Calculated properties

* Ca-doped polar orthorhombic HfO$_2$ (Pca2₁) with Ca on 3.12% of cation sites and charge-compensating vacancies on 1.56% of O sites, Hf$_{31}$CaO$_{63}$ SQS (one configuration), (111) film strained biaxially by 0%, collective polarization reversal, o-t-o path: r2SCAN meta-GGA (remark: the same calculation in r2SCAN+rVV10 missed its lab check; real films switch at far lower fields) intrinsic coercive field from the path's steepest slope (forward) 18.5 MV/cm, intrinsic coercive field from the path's steepest slope (backward) 16.0 MV/cm
* La-doped wurtzite Ga$_{0.75}$Sc$_{0.25}$N with La on 16.7% of cation sites, zero stress, single Ga$_{28}$Sc$_{12}$La$_8$N$_{48}$ SQS, homogeneous polarization switching via the nonpolar h-BN-like phase: r2SCAN meta-GGA (remark: the same calculation in r2SCAN+rVV10 missed its lab check; real films switch at far lower fields) intrinsic coercive field from the path's steepest slope (forward) 20.1 MV/cm, intrinsic coercive field from the path's steepest slope (backward) 22.4 MV/cm